Calculated properties

crystal  space group  system  method  remark  result
clean Mo(110)  -  surface Mo atom (bonded to 10 Mo, and to N of the adsorbate; 0.2 Å above the adsorbate-free surface's top heavy atom; one of 3 alike) beside intact adsorbed ZrCp(NMe2)3, coverage 0.89 per nm²  PBEsol ΔSCF on r²SCAN+rVV10 geometries  its lab check passed, but had no case like this  Fermi-referenced Mo 3d5/2 XPS binding energy calibrated to a single measured peak 227.84 eV; Mo 3d5/2 chemical shift referenced to the substrate's own Mo 3d5/2 line -0.06 eV
regular Si-Si bond with added F near the SiO2/Si(001) interface (model 3)  -  1.6 Å into the Si from interface 1  TASK  one site in one model; one charge is only metastable; the passivant doesn't stay bonded at the defect; the defect moves or rebonds away from this site; the same calculation in HSE06 missed its lab check  energy of the +1/0 charge transition level above the valence-band maximum of silicon -0.17 eV
the gas-phase dissociative ionization e⁻ + ZnMe2(PMe3) → ZnMe(PMe3)⁺ + CH3 + 2 e⁻  -  -  ωB97M-V//ωB97X-D3(BJ)  not checked against measurements  thermochemical threshold E_th(0 K) 7.54 eV
the gas-phase reaction CH3CH(CH3)NCCH2 → CH3CHCH2 + CH2CNH  -  -  CCSD(T)//ωB97M-V  the same calculation in ωB97M-V missed its lab check on main-group barriers  enthalpy of activation at 298 K for a single step 273.0 kJ/mol
CsCl-type RuSi  Pm-3m  -  PBEsol + Boltzmann transport  the same calculation in r2SCAN missed its lab check  electron mean free path at 295 K, ρλ/ρ_ph 40.3 nm; current-weighted electron mean free path at 295 K 45.1 nm
the reaction WCl3* → WCl2* + Cl* on Si-terminated tetragonal WSi2(112)  -  -  harmonic transition-state theory on RPBE//rev-vdW-DF2  -  log₁₀ of the forward rate constant k_f (s⁻¹) at 200 °C 12.7; log₁₀ of the forward rate constant k_f (s⁻¹) at 300 °C 12.6; log₁₀ of the forward rate constant k_f (s⁻¹) at 400 °C 12.6; base-10 logarithm of the per-site reverse rate constant in s⁻¹ at 300 °C and unit coverages 7.2
H-covered Si(110) surface, apart from the reacting sites  -  reaction SiCl2(g) → SiCl2* (addition to dangling bonds; the Si atom bridges the two sites) at two bonded surface atoms (bare Si and bare Si), 1.25 nm² cell  HSE06-D3(BJ)//r²SCAN+rVV10  not checked against measurements  product energy referenced to the separated reactants -2.44 eV
wurtzite AlN  -  V_{Al} center, charge -2, spin 1/2, about Cs symmetry, nucleus: N with 3 Al at 1.87 to 1.88 Å, with the most spin  DFT-HSE06  -  atomic p spin population ρ_p (PAW sphere) 0.512 electrons